First-principles data

With Boltzmann equation in PET-MAD, on a structure that the potential relaxed and DFT didn't, we obtain for LuBi<sub>2</sub>O<sub>4</sub>I (space group No. 123) (temperature: 300) a Tr(κ<sub>L</sub>)/3 at 300 K (BTE, ML interatomic potential) of 4.30 W/(m K), a phonon thermal conductivity in the direction of highest conductivity at 300 K from Boltzmann transport calculations with an ML potential of 6.17 W/(m K), a smallest principal value of the MLIP-based BTE lattice thermal conductivity tensor at 300 K of 0.55 W/(m K), a ratio of κ<sub>L</sub> along the most conductive direction to that along the least conductive at 300 K (Boltzmann transport, ML interatomic potential) of 11.12, a κ<sub>L</sub>,avg (300 K, isotopically pure, BTE, MLIP) of 4.30 W/(m K) and a MLIP-BTE average phonon linewidth normalized by frequency at 300 K of 3.7 %. With Boltzmann equation in PET-MAD (on a structure that the potential relaxed and DFT didn't), we obtain for LiCaN (space group No. 62) (temperature: 300) a Tr(κ<sub>L</sub>)/3 at 300 K (BTE, ML interatomic potential) of 8.70 W/(m K), a phonon thermal conductivity in the direction of highest conductivity at 300 K from Boltzmann transport calculations with an ML potential of 11.70 W/(m K), a smallest principal value of the MLIP-based BTE lattice thermal conductivity tensor at 300 K of 6.60 W/(m K), a ratio of κ<sub>L</sub> along the most conductive direction to that along the least conductive at 300 K (Boltzmann transport, ML interatomic potential) of 1.77, a κ<sub>L</sub>,avg (300 K, isotopically pure, BTE, MLIP) of 8.80 W/(m K) and a MLIP-BTE average phonon linewidth normalized by frequency at 300 K of 2.1 %. Calculations on K<sub>2</sub>O<sub>2</sub> (space group No. 64) (temperature: 300) with Boltzmann equation in PET-MAD, on a structure that the potential relaxed and DFT didn't yield a Tr(κ<sub>L</sub>)/3 at 300 K (BTE, ML interatomic potential) of 3.24 W/(m K), a phonon thermal conductivity in the direction of highest conductivity at 300 K from Boltzmann transport calculations with an ML potential of 3.39 W/(m K), a smallest principal value of the MLIP-based BTE lattice thermal conductivity tensor at 300 K of 2.98 W/(m K), a ratio of κ<sub>L</sub> along the most conductive direction to that along the least conductive at 300 K (Boltzmann transport, ML interatomic potential) of 1.14, a κ<sub>L</sub>,avg (300 K, isotopically pure, BTE, MLIP) of 3.25 W/(m K) and a MLIP-BTE average phonon linewidth normalized by frequency at 300 K of 5.2 %. Calculations on BaBe<sub>4</sub>O<sub>5</sub> (space group No. 42) (temperature: 300) with Boltzmann equation in PET-MAD, on a structure that the potential relaxed and DFT didn't yield a Tr(κ<sub>L</sub>)/3 at 300 K (BTE, ML interatomic potential) of 10.36 W/(m K), a phonon thermal conductivity in the direction of highest conductivity at 300 K from Boltzmann transport calculations with an ML potential of 13.49 W/(m K), a smallest principal value of the MLIP-based BTE lattice thermal conductivity tensor at 300 K of 6.39 W/(m K), a ratio of κ<sub>L</sub> along the most conductive direction to that along the least conductive at 300 K (Boltzmann transport, ML interatomic potential) of 2.11, a κ<sub>L</sub>,avg (300 K, isotopically pure, BTE, MLIP) of 10.39 W/(m K) and a MLIP-BTE average phonon linewidth normalized by frequency at 300 K of 1.7 %.